Simulation summary

formula & space group & case & functional & remark & result \\
\hline
bcc W(110)/O (7 atoms/nm²)/bcc W(110) interface & - & listed from the bottom up, close-packed rows parallel & r2SCAN & an idealized interface & net Bader charge per unit area of the O -8.4 e/nm² \\
hexafluorobutadiene adsorbed on bare Ti(0001) & - & coverage 0.84 per nm², intact & r2SCAN+rVV10 & the slab's magnetism is unchecked; the slab's magnetism is probably much exaggerated; at best metastable, as a reacted form is lower in r2SCAN+rVV10 & work function change upon adsorption -0.45 eV; absolute value of the Hirshfeld magnetic moment on the adsorbate 0.29 μ_B \\
amorphous silicon oxycarbide with 9% C and no H (modelled as Si42C10O64) & - & reaction Si-O + HCl → Si-Cl + H-O of one molecule with one Si-O bond, at the bond with the lowest transition state found & PBE0-D3(BJ) on r2SCAN+rVV10 geometries & barely checked against measurements; the glass is a bond-switching model; probably about 0.2 eV too low, to judge by coupled cluster on molecules & barrier height from the molecule's lowest-energy configuration adjacent to the bond 0.67 eV \\
non-crystalline Al$_2$O$_3$ with 7.2 surface OH groups per square nanometer & - & inhibitor layer of 1,2-ethanedithiol (bound by ethanedithiol + OH* → C2H5S2* + H2O), 1.11 nm² cell & optB88-vdW//r2SCAN+rVV10 & r2SCAN+rVV10 missed its lab check on layers' densities and losses; one patch of a glass that a learned potential made; the slab has a lower form & reaction energy per molecule for raising the grafting density from 0 to 0.9 nm⁻² -0.22 eV; reaction energy per molecule for raising the grafting density from 0.9 to 1.8 nm⁻² -0.52 eV \\
the gas-phase dissociative ionization e⁻ + NiCl2(PH3) → NiCl2⁺ + PH3 + 2 e⁻ & - & - & B2GP-PLYP-D3(BJ)//ωB97X-D3(BJ) & not checked against measurements; a ground state's spin is unsure & thermochemical threshold at 0 K 12.29 eV \\
non-crystalline HfO$_2$ with 6.7 surface OH groups per square nanometer & - & reaction Ru(tmm)(CO)3 → Ru(tmm)(CO)2* + CO (Ru(tmm)(CO)3 = tricarbonyl(trimethylenemethane)ruthenium) at a full inhibitor layer of butylphosphonic acid (bound by BuPO3H2 + OH* → PC4H10O3* + H2O; 3.3 per nm²), 1.19 nm² cell & ωB97M-V//r2SCAN+rVV10 & not checked against measurements; one patch of a glass that a learned potential made & reaction energy with the products still adsorbed, referenced to the separated reactants 2.29 eV \\
elementary step CH$_2$C(C)O* + O* → CHC(C)O* + OH* on Mo(321) & - & - & RPBE//rev-vdW-DF2 & not checked against measurements & energy of reaction with all species adsorbed separately 0.33 eV \\
polar orthorhombic (Pca21) ZrO2 with Ba on 3.12% of the cation sites and compensating vacancies on 1.56% of the O sites & - & (001) film at -1% biaxial strain, one quasi-random Zr31BaO63 cell, single domain, axis 1 the long one and 3 along the polarization as counted from fluorite & LDA & not checked against measurements & elastic stiffness C$_{44}$ 85 GPa; elastic stiffness C$_{55}$ 91 GPa; elastic stiffness C$_{66}$ 124 GPa \\
bare Si(100), with buckled dimers (p(2×2)) versus amorphous Al2O3 with 7.2 OH per nm² & - & initial uptake of SiH4 with no inhibitor, precursor at 10 Pa & transition-state theory on optB88-vdW//r2SCAN+rVV10 (no better than guessing on published processes) & r2SCAN+rVV10 missed its lab check on sticking probabilities; first steps on ideal surfaces, not a film's selectivity; one patch of a glass that a learned potential made; the limits are for a further step that takes 1 s or no time; the slab has a lower form; this approach missed its lab check on selectivity; uptake on Al2O3 is rough & lower limit of the log10 uptake rate ratio (bare Si/Al$_2$O$_3$) at 600 °C 1.3; upper bound of log₁₀ of the uptake rate on bare silicon relative to Al$_2$O$_3$ at 600 °C 2.4 \\
GaN(10$\bar{1}$0) with all Ga on-top sites singly occupied by NH$_2$ and all N on-top sites by H & - & band of the bend of NH bonded to three Ga (12 modes per cell), 1.0 nm² cell & r2SCAN+rVV10 & - & mean harmonic wavenumber weighted by IR intensity 1001 cm^-1; harmonic wavenumber after deuteration (H → D) 749 cm^-1 \\
NF$_3$ on a clean silicon (100) surface, p(2×2) reconstruction with asymmetric (buckled) dimers & - & coverage 0.85 per nm², reacted: split into N (on Si) and 3 × F (on Si), 3 F-N bonds opened & HSE06-D3//r2SCAN+rVV10 & the same calculation in r2SCAN+rVV10 missed its lab check; other products may be lower & energy change on reactive adsorption of the gas-phase molecule (negative if exothermic) -13.02 eV \\
bare monoclinic-phase ZrO$_2$ ($\bar{1}$11) substrate & - & surface Zr atom (bonded to 6 O, and to Xe of the adsorbate; 1.2 Å below the adsorbate-free surface's top heavy atom) beside reacted XeF2 (split into Xe (on Zr) and 2 × F (on Zr)), coverage 0.75 per nm² & PBEsol ΔSCF on r2SCAN+rVV10 geometries & its lab check passed, but had no case like this; other products may be lower; less sure for a transition metal in a compound & Zr 3d5/2 core-level shift with respect to the substrate line 0.08 eV \\
gaseous BClBr & - & name: bromochloroboron & ωB97X-D3(BJ) & - & harmonic vibrational frequency of mode 1 of 3 (ascending order) 230 cm^-1; harmonic vibrational frequency of mode 2 of 3 (ascending order) 626 cm^-1; harmonic vibrational frequency of mode 3 of 3 (ascending order) 961 cm^-1 \\
Rh adatom on free-standing single-layer 1H-MoS$_2$ under 6% biaxial tensile strain, with one S vacancy in the top face and one in the bottom face as close as possible & - & - & RPBE on r2SCAN+rVV10 geometries & the same calculation in r2SCAN+rVV10 missed its lab check & binding energy at the global-minimum site with respect to the free atom, positive if bound 5.14 eV; energy of the transition state for crossing the sheet, with the free atom as zero -4.68 eV; relative energy of the deepest site (zero: adatom on pristine sheet) -2.37 eV; ΔE$_{TS}$ for passing through the sheet (ref. adatom on pristine sheet) -1.91 eV \\
gas-phase reaction NH2Br → NH2 + Br & - & - & CCSD(T)//PBE0-D3(BJ) & not checked against measurements & reaction enthalpy for bond cleavage at 298 K 208.7 kJ/mol \\
Si(001)/SiO$_2$ interface, model 2 & - & Si dangling bond (backed by three Si, a model of the Pb1 centre) near the interface, 1.1 Å into the Si from interface 2, total charge +1, reaction: Si-H + H on an anion → bare Si + H2 & r2SCAN + harmonic transition-state theory & one path at one site in one model; the H2 is bound to the site; only H's modes are counted; no tunnelling; the same calculation in HSE06 missed its lab check & k$_f$,H/k$_f$,D at 125 °C 3.5; k$_f$,H/k$_f$,D at 400 °C 2.3; reverse H/D kinetic isotope effect at 125 °C 1.8; reverse H/D kinetic isotope effect at 400 °C 1.7 \\
Rh(111) (clean surface) & - & surface Rh atom (bonded to 9 Rh, and to Ru of the adsorbate; level with the adsorbate-free surface's top heavy atom; one of 2 alike) beside intact adsorbed Ru(EtCp)2, coverage 1.01 per nm² & PBEsol ΔSCF on r2SCAN+rVV10 geometries & its lab check passed, but had no case like this; partly dissociated, with a bond stretched by over 18% & Rh 3d5/2 core-level binding energy relative to E$_F$ (calibrated against one experimental peak) 306.91 eV; Rh 3d5/2 core-level shift with respect to the substrate line -0.31 eV \\
amorphous Si$_3$N$_4$ film surface with NH$_2$ and NH site densities of 4.3 and 4.3 nm⁻², respectively & - & reaction N-H* + SiH2(NEt2)2 → N-SiH(NEt2)2* + H2 (SiH2(NEt2)2 = bis(diethylamino)silane), 2.33 nm² cell & ωB97M-V//r2SCAN+rVV10 & r2SCAN+rVV10 missed its lab check on barriers; its edge-sharing tetrahedra may be unusually reactive; one patch of a glass that a learned potential made; the slab has a lower form & ΔE‡ (from the adsorbed state) 1.65 eV; energy of the transition state with respect to the separated reactants 0.64 eV \\
amorphous oxide with a metal composition of In:Ga:Zn = 3:1:1 & - & O atom (bonded to 3 In and 1 Zn at 1.95 to 2.47 Å), defect-free, quenched sample 1 & r2SCAN with semicore states & such values missed their lab check; a learned potential made the glass & electric quadrupole coupling constant C_Q of the O-17 nucleus 2.27 MHz \\
H/Ge(110) at a coverage of one H on every top-layer Ge atom & - & etch step (*Ge)(*GeH)2GeCl + HCl(g) → (*Ge)(*GeH)GeCl2 + *GeH2 (HCl breaking the Ge-Ge chain bond), 1.36 nm² cell & HSE06-D3(BJ)//r2SCAN+rVV10 & its k-points omit Γ, so the gap may be too wide & calculated electronic band gap of the thin slab prior to the step, with surface states included 2.47 eV; E$_{HOMO}$ − E$_{vac}$ of the slab before reaction -5.37 eV; E$_{LUMO}$ (slab, before reaction, vs. vacuum) -2.90 eV; calculated thin-slab E$_{gap}$ incl. surface states after reaction and desorption of any volatile product 2.12 eV; top of the slab's occupied states relative to vacuum at the end of the step, with any evolved gas removed -5.54 eV; lowest unoccupied energy level of the slab relative to vacuum after the reaction step and removal of any gaseous product -3.42 eV \\
amorphous phase of InGaZnO$_4$ (270 K/ps quench) & - & Ga atom (neighbours O at 1.85, 1.87 and 1.92 Å; H at 1.57 Å; nearest metal Zn at 3.04 Å; 1.57 Å from the defect) at an O vacancy holding two H (charge +2; as one H on metal and a hydroxyl; the missing O was bonded to 2 In and 1 Ga; nearest metals Ga at 1.8 Å, In at 2.4 Å, Zn at 2.9 Å, In at 3.0 Å and In at 3.7 Å) & r2SCAN & such values missed their lab check; a learned potential made the glass & ⁷¹Ga quadrupolar coupling constant C_Q -27.9 MHz; electric-field-gradient (EFG) asymmetry η 0.55 \\
tellurium-doped tetragonal-phase ZrO$_2$ (P42/nmc), doping level 12.5% of cation sites & - & stress-free, one quasi-random Zr28Te4O64 cell & r2SCAN+rVV10 & - & mean atomic charge of Te from Bader analysis 2.47 e; mean atomic charge of Zr from Bader analysis 2.69 e; mean atomic charge of O from Bader analysis -1.33 e \\
t-phase Hf$_{0.5}$Zr$_{0.5}$O$_2$ (P42/nmc) with 6.25% Y (cation-site basis) and 1.56% compensating O vacancies (O-site basis) & - & clamped to the polar phase's (001) plane at -3% biaxial strain, in its own lowest orientation, one quasi-random Hf15Zr15Y2O63 cell & r2SCAN+rVV10 & - & average volume per cation 32.66 Å³; average in-plane normal stress, (σ$_1$ + σ$_2$)/2, tension positive -9.4 GPa \\
GaAs (gallium arsenide) & F$\bar{4}$3m, no. 216 & Zn interstitial at the As-core 90° Shockley partial dislocation, Burgers vector 1/6⟨112⟩, line along ⟨110⟩, glide plane (111), core structure: glide set, with the double-period reconstruction, one defect per 16.0 Å of line & r2SCAN & this method missed its lab check in Si; the core shifts or is rebuilt, so it depends on the defects' spacing; includes the potential of a charged line, which depends on the cell & E$_b$ to the dislocation (E$_b$ > 0 attractive), E$_F$ at midgap, q$_{core}$ = -2, q$_{bulk}$ = +2 2.22 eV \\
the gas-phase reaction GaBr3(py) → GaBr3 + pyridine & - & py: pyridine & PBE0-D3(BJ) & this method missed its lab check & reaction enthalpy for bond cleavage at 298 K 134.7 kJ/mol; ΔS(298 K, 1 bar) for the reaction 149 J/(mol K) \\
amorphous oxide with a metal composition of In:Ga:Zn = 1:2:1 & - & interstitial H (charge 0; with a neutral H atom or a hole on O) & LAK on r2SCAN geometries & not checked against measurements; a learned potential made the glass; such forms are almost never the stable ones; some sites aren't minima in HSE06; some sites ionize in HSE06 & mean overall electron spin resonance rms line width due to In, Ga and H hyperfine structure across 9 sites 19.6 mT; narrowest overall EPR linewidth (standard deviation) from In, Ga and H hyperfine interactions across 9 sites 13.8 mT; maximum standard deviation of the full EPR spectrum due to In, Ga and H hyperfine coupling among 9 sites 27.9 mT; site-to-site scatter (1σ, 9 sites) in the standard deviation of the entire EPR pattern arising from In, Ga and H hyperfine interactions 3.8 mT \\
CHCHCHCHCH adsorbed on Ru(10-11) & - & - & RPBE//rev-vdW-DF2 & the same calculation in rev-vdW-DF2 missed its lab check & formation energy relative to CH$_4$(g) and H$_2$(g) 5.28 eV \\
perovskite-phase NaTaO$_3$ & - & (001) film at +1% biaxial strain, space group P21/m & r2SCAN+rVV10 & not checked against measurements & effective coordination number (ECoN) of Ta 6; maximum Ta displacement from the ideal position 0.00 angstrom; maximum O displacement from the ideal position 0.43 angstrom \\
LaCp3 adsorbed on bare Cu(111) & - & coverage 1.14 per nm², intact & r2SCAN+rVV10 & at best metastable, as a reacted form is lower in r2SCAN+rVV10 & deformation energy of the substrate 0.04 eV; E$_{def}$(adsorbate) 0.45 eV; interaction energy between the deformed adsorbate and the deformed surface -1.67 eV; nonlocal correlation contribution to the adsorption energy (dispersion) -1.03 eV \\
LaPd$_2$Ga & Pnma, no. 62 & r2SCAN structure, axes c < b < a & r2SCAN with spin–orbit coupling + Boltzmann transport with a constant mean free path & the same calculation in r2SCAN missed its lab check & Hall carrier concentration n$_H$ at 295 K (from the magnitude of the mean R$_H$) 3.55 ×10²² cm⁻³; Hall mobility per nm of mean free path at 295 K 0.695 cm²/Vs \\
LiMo6S8 & R-3 & r2SCAN structure & LAK & - & resistivity–mean free path product for transport along a, constant-λ approximation 37.1 ×10⁻¹⁶ Ω m²; c-axis ρ₀λ figure of merit in the constant-mean-free-path approximation 27.3 ×10⁻¹⁶ Ω m²; product of bulk resistivity and electron mean free path ρ$_{0λ}$ (constant λ, conductivity averaged over directions) 33.1 ×10⁻¹⁶ Ω m² \\
gaseous GaH2(NH2) & - & name: amidodihydridogallium & CCSD(T)//ωB97X-D3(BJ) & - & ionisation energy (vertical) 9.83 eV \\